Hf₃Ni₂Zn₃ [P6̄2m] was studied in DFT-r2SCAN, where its electric field gradient V_zz at Hf equals 20.7 ×10²¹ V/m², its (V_xx − V_yy)/V_zz at the Hf site equals 0.41, its magnitude of the Hf quadrupole coupling constant equals 1686 MHz, its highest nuclear quadrupole resonance frequency of hafnium equals 355 MHz, its electric field gradient V_zz at Ni equals 4.64 ×10²¹ V/m² and its (V_xx − V_yy)/V_zz at the Ni site equals 0.00.